At the optB88-vdW level, VMoC$_2$ (vanadium molybdenum carbide) in P4/mmm, No. 123 (constrained to the TaMoC$_2$ lattice) shows a density of electronic states g(E) within roughly 0.2 eV on either side of the Fermi level of 0.689 states/eV per atom and a ⟨v$_F$⟩ of 4.511 10⁵ m/s. According to PBE, Ta$_4$Si$_3$ (tantalum silicide) in R3m, No. 160 has a density of electronic states g(E) within roughly 0.2 eV on either side of the Fermi level of 0.595 states/eV per atom. According to PBE, IrO2 in P42/mnm (-1.5% biaxial strain in the (001) plane) has a density of electronic states g(E) within roughly 0.2 eV on either side of the Fermi level of 0.491 states/eV per atom, a total energy per atom referenced to zero strain of 7.339 meV/atom and a ⟨σ$_∥$⟩ (tension positive) of -7.016 GPa. According to PBE, Li2ScTaIr4 in R-3m, no. 166 has a density of electronic states g(E) within roughly 0.2 eV on either side of the Fermi level of 0.446 states/eV per atom. At the revTPSS level, La$_2$RuAlO$_6$ (lanthanum ruthenium aluminum oxide) in P4/mmm, No. 123 shows a density of electronic states g(E) within roughly 0.2 eV on either side of the Fermi level of 0.358 states/eV per atom. According to r2SCAN+rVV10, NdVO$_3$ (neodymium vanadium oxide) in Pm$\bar{3}$m, No. 221 (under 6 GPa pressure) has a density of electronic states g(E) within roughly 0.2 eV on either side of the Fermi level of 1.387 states/eV per atom, a spin polarization ratio near the Fermi energy of 98.65 % and a maximum site-projected spin moment of 3.087 Bohr magnetons. According to PBE, A15 Nb$_3$Sb ([110] axis strained uniaxially by -1%) (remark: doubtful) has a density of electronic states g(E) within roughly 0.2 eV on either side of the Fermi level of 0.489 states/eV per atom. At the PBE level, Si$_4$C$_3$Ge in Cm, No. 8 ([100]–[010] shear strain: +3.6%) shows a density of electronic states g(E) within roughly 0.2 eV on either side of the Fermi level of 0.139 states/eV per atom, a total energy per atom referenced to zero strain of 5.006 meV/atom and a τ of 3.418 GPa. According to PBEsol, MgCNi$_3$ in Pm$\bar{3}$m, No. 221 ((001)-plane biaxial strain: -0.8%) has a density of electronic states g(E) within roughly 0.2 eV on either side of the Fermi level of 0.853 states/eV per atom, a total energy per atom referenced to zero strain of 1.712 meV/atom and a ⟨σ$_∥$⟩ (tension positive) of -3.262 GPa. At the PBE+D3(BJ) level, Hf$_3$Te$_4$ (hafnium telluride) in R$\bar{3}$m, No. 166 ((0001)-plane biaxial strain: +0.75%) shows a density of electronic states g(E) within roughly 0.2 eV on either side of the Fermi level of 0.769 states/eV per atom and a ⟨σ$_∥$⟩ (tension positive) of 0.711 GPa. At the LDA+SOC level, intermetallic AgAl in P$\bar{6}$m2, No. 187 ((0001)-plane biaxial strain: +0.8%) shows a density of electronic states g(E) within roughly 0.2 eV on either side of the Fermi level of 0.254 states/eV per atom and a ⟨v$_F$⟩ of 9.600 10⁵ m/s. According to LDA, 2H-tantalum(IV) sulfide in P6$_3$/mmc, No. 194 has a density of electronic states g(E) within roughly 0.2 eV on either side of the Fermi level of 0.741 states/eV per atom. According to r2SCAN, intermetallic Li$_4$NiHg$_2$Sn in R3m, No. 160 ([0001] axis strained uniaxially by +0.8%) has a density of electronic states g(E) within roughly 0.2 eV on either side of the Fermi level of 0.324 states/eV per atom, a total energy per atom referenced to zero strain of 0.277 meV/atom and a σ (uniaxial, tension positive) of 0.647 GPa. At the PBEsol level, TaWCr$_2$N$_2$ (tantalum tungsten chromium nitride) in P4mm, No. 99 (remark: doubtful) shows a density of electronic states g(E) within roughly 0.2 eV on either side of the Fermi level of 0.393 states/eV per atom. According to revPBE, Pt$_3$PdGe$_2$Si$_2$ in Pm, No. 6 ((010)-plane biaxial strain: +1.5%) has a density of electronic states g(E) within roughly 0.2 eV on either side of the Fermi level of 0.273 states/eV per atom. At the WC level, ReFe$_2$Si (rhenium iron silicide) in Fm$\bar{3}$m, No. 225 (constrained to the MnFe$_2$Si lattice) shows a density of electronic states g(E) within roughly 0.2 eV on either side of the Fermi level of 0.724 states/eV per atom, a ⟨v$_F$⟩ of 3.013 10⁵ m/s, a spin polarization ratio near the Fermi energy of 60.53 % and a maximum site-projected spin moment of 1.128 Bohr magnetons.